First-principles data

Y_Hf-Vac_O in ferroelectric orthorhombic HfO2 (charge 0, spin 1/2, on the O site with 3 Hf at a mean 2.10 Å, about C1 symmetry, nucleus: O with 3 Hf at 2.07 to 2.16 Å and 1 Y at 3.01 Å, 4.76 Å from the atom with the most spin) was studied in PBEsol on HSE06 geometries (remark: the electron may be partly the host's own; the sign means little, as η is near 1), where its electric quadrupole interaction constant eQV_zz/h of O-17 equals 1.14 MHz.

La_Zr-Vac_O in zircon (ZrSiO4) (charge +2, spin 1/2, about C1 symmetry, nucleus: O with 1 Si at 1.64 Å and 2 Zr at 2.13 to 2.28 Å, 2.7 Å from the atom with the most spin) was studied in r2SCAN on HSE06 geometries (remark: the defect's images may have set the spin's place), where its electric quadrupole interaction constant eQV_zz/h of O-17 equals 2.97 MHz and its Voronoi spin population of the atom equals 0.015 electrons.

Ga_Al-Zn_Al in sapphire (Al2O3) (charge +1, spin 1, about C1 symmetry, nucleus: O with 3 Al at 1.88 to 1.98 Å and 1 Zn at 2.04 Å, 2.63 Å from the atom with the most spin) was studied in r2SCAN on HSE06 geometries (remark: HSE06, which gave the structure, may spread the hole too far), where its electric quadrupole interaction constant eQV_zz/h of O-17 equals -3.76 MHz and its Voronoi spin population of the atom equals 0.204 electrons.

Within r2SCAN on HSE06 geometries, Al on Si's site next to interstitial K in alpha-quartz SiO2 (P3221) (charge +1, spin 1/2, about C1 symmetry, nucleus: O with 2 Si at 1.61 to 1.63 Å, 4.84 Å from the atom with the most spin) (remark: HSE06, which gave the structure, may spread the hole too far) is found to have an electric quadrupole interaction constant eQV_zz/h of O-17 of -5.09 MHz and a Voronoi spin population of the atom of 0.023 electrons.

Sc_Hf-Vac_O in ordered Hf0.5Zr0.5O2 (Pc) (polar orthorhombic phase, Hf and Zr in alternate (001) planes, charge 0, spin 1/2, on the O site with 2 Hf and 1 Zr at a mean 2.11 Å, about C1 symmetry, nucleus: O with 2 Hf at 2.09 to 2.34 Å and 2 Zr at 2.18 to 2.22 Å, 2.22 Å from the atom with the most spin) was studied in DD-PBE0 on HSE06 geometries (remark: the sign means little, as η is near 1), where its electric quadrupole interaction constant eQV_zz/h of O-17 equals -0.98 MHz.

Within r2SCAN on HSE06 geometries, Si_Zr-Ta_Zr in monoclinic ZrO2 (charge 0, spin 1/2, about C1 symmetry, nucleus: O with 3 Zr at 2.08 to 2.14 Å, 2.79 Å from the atom with the most spin) (remark: this charge is never the stable one) is found to have an electric quadrupole interaction constant eQV_zz/h of O-17 of 0.86 MHz and a Voronoi spin population of the atom of 0.050 electrons.

Within r2SCAN on HSE06 geometries, Si on Y's site in cubic Y2O3 (Ia-3) (charge +2, spin 1/2, on the Y site with 6 O at a mean 2.28 Å, about C1 symmetry, nucleus: O with 1 Si at 1.68 Å and 3 Y at 2.48 to 2.78 Å, 2.75 Å from the atom with the most spin) is found to have an electric quadrupole interaction constant eQV_zz/h of O-17 of -3.53 MHz and a Voronoi spin population of the atom of 0.072 electrons.

Mg on Ga's site next to Si on Ga's site in β-Ga2O3 (C2/m) (charge +1, spin 1/2, on the Ga site with 4 O at a mean 1.84 Å and the Ga site with 6 O at a mean 2.00 Å, about C1 symmetry, nucleus: O with 2 Ga at 1.92 to 2.09 Å and 1 Mg at 2.14 Å, with the most spin) was studied in r2SCAN on HSE06 geometries, where its electric quadrupole interaction constant eQV_zz/h of O-17 equals -11.4 MHz and its Voronoi spin population of the atom equals 0.742 electrons.

F_O-Zn_In in bixbyite In2O3 (Ia-3) (charge +1, spin 1/2, on the In site with 6 O at a mean 2.19 Å, about C1 symmetry, nucleus: O with 1 Zn at 2.06 Å and 3 In at 2.22 to 2.38 Å, with the most spin) was studied in r2SCAN on HSE06 geometries, where its electric quadrupole interaction constant eQV_zz/h of O-17 equals -6.85 MHz and its Voronoi spin population of the atom equals 0.372 electrons.

Cr on Zn's site in wurtzite ZnO (P63mc) (charge +1, spin 3/2, about Cs symmetry, nucleus: O with 1 Cr at 1.91 Å and 3 Zn at 1.99 to 2.04 Å, 1.91 Å from the atom with the most spin, mean of 2 alike) was studied in r2SCAN on HSE06 geometries, where its electric quadrupole interaction constant eQV_zz/h of O-17 equals 1.13 MHz and its Voronoi spin population of the atom equals 0.055 electrons.

La_Hf-La_Hf in zircon-type HfSiO4 (charge 0, spin 1, about C1 symmetry, nucleus: O with 1 Si at 1.65 Å and 2 Hf at 2.17 to 2.29 Å, 2.26 Å from the atom with the most spin) was studied in r2SCAN on HSE06 geometries (remark: the defect's images may have set the spin's place), where its electric quadrupole interaction constant eQV_zz/h of O-17 equals 3.65 MHz and its Voronoi spin population of the atom equals 0.309 electrons.

Within HSE, Sb_Ge-Vac_Ge in rutile GeO2 (P4_2/mnm) (charge -2, spin 1/2, about C1 symmetry, nucleus: O with 2 Ge at 1.91 Å, with the most spin) (remark: the sign means little, as η is near 1) is found to have an electric quadrupole interaction constant eQV_zz/h of O-17 of -13.4 MHz and a quadrupole asymmetry parameter of 0.92.